Calculated properties

We ran optB88-vdW//rev-vdW-DF2 on the reaction Ru(acac)3(g) + 2 AlH3(N(CH3)3)(g) → Ru(s) + 2 AlH2(acac)(g) + Hacac(g) + 2 N(CH3)3(g) + 1/2 H2(g) (Hacac: acetylacetone (enol), acac: acetylacetonate) (remark: this method missed its lab check, putting depositions too far uphill) and found that its electronic reaction energy is -2.96 eV, its reaction free energy with each gas at 1 bar (200 °C) is -4.96 eV, its reaction free energy with each gas at 1 bar (300 °C) is -5.35 eV and its reaction free energy with each gas at 1 bar (400 °C) is -5.74 eV.
We ran r2SCAN on PBEsol geometries on randomly located nitrogen vacancy defects (V_N) in titanium(III) nitride (TiN) in #225 (concentration 24% on the nitrogen sublattice, 12.0 per 100 sites overall) and found that its density of states at the Fermi level is 0.47 states/(eV atom).
We ran ωB97M-V/SMD//B3LYP-D4 with no outer waters on the aqueous conversion of [Ta(C4H2O4)(OH)3(H2O)] (octahedral, singlet, ligand bound by 2 carboxyl O) to [Ta(C4H3O4)(OH)4(H2O)] (octahedral, singlet, ligand bound by 1 carboxyl O, protonated at carboxyl O) (balanced by liquid water; ligand, in any protonation state: maleate) (remark: not checked against measurements) and found that its standard Gibbs energy change at 25 °C is 3.7 kJ/mol.
We ran transition-state theory on optB88-vdW//r2SCAN+rVV10 on the reaction [C2H3O2]* + WF6 → F* + [C2H3O2]WF5* at a full inhibitor layer of acetic acid (bound by AcOH + OH* → C2H3O2* + H2O; 5.4 per nm²) on a-Al<sub>2</sub>O<sub>3</sub> with a surface OH coverage of 7.2 per nm² (at a gas pressure of 10 Pa, in a 1.11 nm² simulation cell) (remark: not checked against measurements; an unconfirmed saddle; one patch of a glass that a learned potential made; other bonds change too; the reference layer relaxed to a lower form; the slab has a lower form; with estimated vibrations) and found that its Arrhenius activation energy of the reaction from the adsorbed state (400 °C) is 1.37 eV, its log10 of the rate constant of the reaction from the adsorbed state in s⁻¹ (400 °C) is 3.0, its log10 of the reverse rate constant in s⁻¹ (400 °C) is 7.0 and its log10 of the forward rate per site in s⁻¹, ignoring the reverse reaction (400 °C) is -8.1.